First-principles data

Within r2SCAN+rVV10, the (001) surface of Ti2NiAs (P21/m) (13.1 Å film) is found to have a work function of 3.4 eV. Within r2SCAN, La8Sb5Te (I-4) is found to have a lattice parameter a of 9.702 Å and a c of 9.725 Å.